Computed values

Sn6Cu2Ag3Co (space group No. 164), +3% uniaxial strain along [11-20] by r²SCAN+rVV10 → DOS within ~0.4 eV of E_F 0.428 states/eV per atom
SnMgO2 (space group No. 99), at 2 GPa by PBE0@PBE → calculated direct band gap 3.243 eV
ZnBi2Te4 (space group R-3m) by DFT-LDA → heat of formation -0.2 eV/atom
lanthanum yttriate (LaYO3) (space group No. 156) by DFT (PBE) (remark: doubtful: it includes the strain energy of another functional's geometry) → heat of formation -3.4 eV/atom
ZrFe2BaO6 (space group No. 146) by DFT (PBEsol) (remark: doubtful) → m_e* 5.71 m_e
tetragonal lead titanium oxide (space group No. 99), -1.5% biaxial strain in the (100) plane by mBJ → calculated direct band gap 2.673 eV
Sn4AlInN2 (space group P-6m2) by DFT-LDA → DOS within ~0.2 eV of E_F 0.347 states/eV per atom
VTiHf2O8 (space group No. 8), -2.25% uniaxial strain along [001], other dimensions held by r2SCAN meta-GGA → nearest-neighbor distance averaged over all atoms 1.880 Å, shortest O–neighbor distance in the first coordination shell 1.665 Å, longest O–X distance (X = first-shell neighbor) 2.508 Å
BiV2Ba5O10 (space group No. 8) by PBE+U → magnetization M 0.2 μB/atom
Ta5HfC6 (space group No. 12), +0.75% shear strain between [010] and [001] by SevenNet-0 (machine-learned potential) → strain energy 0.264 meV per atom, shear stress τ 0.987 GPa
tellurium (Te) (space group No. 221), +0.75% biaxial strain in the (110) plane by DFT (PBEsol) → DOS within ~0.2 eV of E_F 0.577 states/eV per atom, strain energy 0.812 meV per atom, avg. in-plane stress (+ = tension) 0.530 GPa
ordered AlAs0.5P0.5 (space group No. 160) by PBEsol0 → calculated bandgap 2.6 eV
GaInZn3O6 (space group No. 160) by DFT (PBE) → a-axis lattice constant 3.332 Å, cell length c 41.96 Å, calculated density 5.887 g/cm³, nearest-neighbor distance averaged over all atoms 1.999 Å, shortest Ga–neighbor distance in the first coordination shell 1.924 Å, longest Ga–X distance (X = first-shell neighbor) 2.001 Å
NiAs-type molybdenum mononitride, at 10 GPa by DFT (PBE) → softest optical mode frequency at q = 0 (negative if unstable) 158.9 cm^-1
SnNiLa2O6 (space group No. 14), +1% biaxial strain in the (001) plane by DFT (PBE) → longest O–X distance (X = first-shell neighbor) 2.152 Å, lattice strain perpendicular to the (001) planes -0.969 %
ordered W0.5Mo0.5O3 (space group No. 6), -3% biaxial strain in the (001) plane by revPBE → hole effective mass m_h* harmonically averaged over directions 1.663 m_e